First-principles data

Pt3Cu16Au2Zn3 (space group P1), short dopant–dopant distance by r²SCAN => shortest distance between the two Au atoms 2.776 Å
As14Au2Te19 (space group P1), short dopant–dopant distance by r²SCAN+rVV10 => shortest distance between the two Au atoms 3.040 Å
Cd3Zn13Au2Se12Te6 (space group P1), distant pair by r²SCAN => shortest distance between the two Au atoms 5.586 Å